Simulation summary

Formula & Case & Method & Remark & Reacting Ru-N distance at the transition state [Å] & Reacting Ru-C distance at the transition state [Å] \\
\hline
amorphous Si3N4 with 4.3 NH2 and 4.3 NH per nm² & reaction Ru(dmbd)(CO)3 → Ru(dmbd)(CO)2* + CO (Ru(dmbd)(CO)3 = tricarbonyl(2,3-dimethylbutadiene)ruthenium) at a full inhibitor layer of acetic acid (bound by AcOH + NH2* → C2H3O2* + NH3; 4.3 per nm²), less one molecule per cell,, 1.16 nm² cell & r2SCAN+rVV10 & an unconfirmed saddle; one patch of a glass that a learned potential made; the slab has a lower form & 2.81 & 2.61 \\
bare TiN(100) & reaction [C4H4N]* + Ru(tmm)(CO)3 → [C4H4N]Ru(tmm)(CO)2* + CO (Ru(tmm)(CO)3 = tricarbonyl(trimethylenemethane)ruthenium) at a full inhibitor layer of pyrrole (bound by pyrrole → C4H4N* + ½ H2; 3.9 per nm²), less one molecule per cell,, 1.78 nm² cell & r2SCAN+rVV10 & an unconfirmed saddle & 2.75 & 2.81 \\
clean Ru(0001) & reaction [C6H17N2Si]* + Ru(dmbd)(CO)3 → [C6H17N2Si]Ru(dmbd)(CO)2* + CO (Ru(dmbd)(CO)3 = tricarbonyl(2,3-dimethylbutadiene)ruthenium) at a full inhibitor layer of bis(dimethylamino)dimethylsilane (bound by SiMe2(NMe2)2 → SiC6H17N2* + ½ H2; 1.9 per nm²), 1.57 nm² periodic slab model & r2SCAN+rVV10 & an unconfirmed saddle & 2.85 & 2.53 \\
amorphous Si2N2O functionalized with NH2 at 1.7/nm², OH at 3.4/nm² and NH at 3.4/nm² & reaction Ru(tmm)(CO)3 → Ru(tmm)(CO)2* + CO (Ru(tmm)(CO)3 = tricarbonyl(trimethylenemethane)ruthenium) at a full inhibitor layer of (dimethylamino)trimethylsilane (bound by SiMe3(NMe2) + H* → SiC3H9* + C2H7N; 2.5 per nm²), less one molecule per cell,, 1.18 nm² periodic slab model & r2SCAN+rVV10 & one patch of a glass that a learned potential made; the slab has a lower form & 3.22 & 3.10 \\
hydroxylated monoclinic ZrO2(-111), with 4.5 bridging OH per nm² & reaction [C6H6N]* + Ru(tmm)(CO)3 → [C6H6N]Ru(tmm)(CO)2* + CO (Ru(tmm)(CO)3 = tricarbonyl(trimethylenemethane)ruthenium) at a full inhibitor layer of aniline (bound by aniline + OH* → C6H6N* + H2O; 2.3 per nm²), less one molecule per cell,, 1.33 nm² cell & r2SCAN+rVV10 & an unconfirmed saddle & 2.98 & 2.70 \\
amorphous SiO2 with 4.1 OH per nm² & reaction [C2H2N3]* + Ru(tmm)(CO)3 → [C2H2N3]Ru(tmm)(CO)2* + CO (Ru(tmm)(CO)3 = tricarbonyl(trimethylenemethane)ruthenium) at a full inhibitor layer of 1,2,4-triazole (bound by triazole + OH* → C2H2N3* + H2O; 3.4 per nm²), 1.45 nm² cell & r2SCAN+rVV10 & an unconfirmed saddle; one patch of a glass that a learned potential made; the slab has a lower form & 2.74 & 2.58 \\